DFT results

wurtzite AlN in P63mc, Co on Al's site, charge -2, spin 1, about C1 symmetry, nucleus: Al with 4 N at 1.81 to 1.92 Å, 3.15 Å from the atom with the most spin; r²SCAN on HSE06 geometries (remark: the isotropic part lacks core polarization); isotropic ²⁷Al HFCC: 3.83 MHz; ²⁷Al anisotropic hyperfine constant b (A∥ = a + 2b): 0.64 MHz
α-Al2O3, tantalum incorporated on the aluminum sublattice, charge -3, spin 1/2, about C1 symmetry, nucleus: Al with 4 O at 1.80 to 2.12 Å, 2.67 Å from the atom with the most spin; r²SCAN on HSE06 geometries (remark: this charge is never the stable one; the isotropic part lacks core polarization); isotropic ²⁷Al HFCC: 22.0 MHz; ²⁷Al anisotropic hyperfine constant b (A∥ = a + 2b): 8.10 MHz